Formula; Symmetry; System; Functional; Remark; Result
SnGe3; I-42d; -; r2SCAN; -; density of states N(E) averaged over approximately E_F ± 0.4 eV 0.036 states/eV per atom
HgCa2Br6; C2/m; two-dimensional crystal, 4L; HSE06+D3(BJ); -; electron affinity χ 4.7 eV
ScYN2; C2/m; neutral point defect Y_Sc (site 2 of 2), calculated in a cell of 32 atoms; PBEsol; -; calculated energy gap between occupied and unoccupied states 0.000 eV
Rb2K2OBr2; I4/mmm; (001) surface, 8.6 Å film; MVS; -; valence band maximum below the vacuum level 2.6 eV
AlHf4C3; P63/mmc; -; PBEsol; -; K_0 178 GPa
BiCu3Ba2O6; P4/mmm; -; r2SCAN; -; formation energy per atom -1.6 eV/atom
In4GaAs3Sb2; Cm; neutral Sb vacancy (next to 1 Ga and 3 In), 30-atom cell; r2SCAN+D3(BJ)-ATM; doubtful: the moment doesn't fit the electron count, so bands are partly filled on this k-mesh; "total magnetic moment per cell 0.857 μB; maximum local spin moment 0.085 μB"
(100)-oriented SnNb5 surface; Cmmm; film thickness 4.6 Å; EV93; -; calculated band gap E_g 0.0 eV
CuNiYLa; F-43m; -; PET-OMat-S (machine-learned potential); -; softest optical mode frequency at q = 0 (negative if unstable) 50.88 cm^-1
AlW2V3; P4/mmm; point defect Si_Al, 1 out of 4; HSE06; doubtful: the average over energy may be far from the value at the Fermi level itself, and can even change the other way; density of states N(E) averaged over approximately E_F ± 0.4 eV 0.524 states/eV per atom
ZnMn2O6; P-31m; neutral point defect Cu_i, calculated in a cell of 27 atoms; PBEsol+SOC; doubtful; "density of states N(E) averaged over approximately E_F ± 0.4 eV 0.381 states/eV per atom; total magnetic moment per cell 13.01 μB; maximum local spin moment 2.438 μB; magnitude of the largest atomic orbital magnetic moment 0.050 μB"
TaTiN; P3m1; point defect P_N, 1 out of 9; LDA; doubtful: it includes the strain energy of another functional's geometry; substitutional energy 4.3 eV